Zr2PtSi2 [#71] was studied in Ziman's formula (on r2SCAN's electron-phonon coupling, with PBEsol's spin-orbit correction), where its rise of the phonon-limited resistivity with temperature at 300 K equals 0.384 % per K.